self-trapped holes (a peroxide at charge +2) in amorphous In-Ga-Zn oxide (In:Ga:Zn = 10:1:1), on atoms within a few Å of an O site at the top of the valence band, originally bonded to Zn at 1.91 Å, In at 2.09 Å, In at 2.11 Å | DFT-r2SCAN (remark: a learned potential made the glass; not checked against measurements, and a related check on crystals missed; a single hole may be bound too weakly; one site in one model; a lower form of another sort isn't counted; the holes would rather be in the valence band) | transition level below conduction band (+1/0): 1.18 eV | transition level above valence band (+1/0): -0.18 eV
porous carbon-doped oxide (SiCOH) with a methyl-to-silicon ratio of 2:3 (Si$_{27}$C$_{18}$O$_{45}$H$_{54}$ supercell), reaction Si-O + NH3 → Si-NH2 + H-O of one molecule with one Si-O bond, at one 1.64 Å bond picked for a low transition state, with the attacked Si bonded to 3 O and 1 C, and the leaving O to 2 Si at an angle of 131° to the bond | r2SCAN+rVV10 (remark: this method missed its lab check on reaction energies; the glass is a bond-switching model) | reaction energy (from the free gas and the empty glass, negative if favourable): 0.29 eV